Simulation summary

monoclinic Mo6C5 (space group #12), (110) facet, d_slab = 8.8 Å by DFT-LDA -> work function φ 4.1 eV
hexagonal LuLa (space group #187), (11-20) facet, d_slab = 10.6 Å by r2SCAN meta-GGA -> work function φ 2.8 eV
Ti2SiGe, film with its surfaces parallel to the (100) planes, slab thickness of about 7 Å, surface indexed in the ordered cell by r2SCAN meta-GGA -> work function φ 3.9 eV
monoclinic CaZrCo4Si4 (space group #12), (010) facet, d_slab = 5.7 Å by r2SCAN meta-GGA -> work function φ 4.2 eV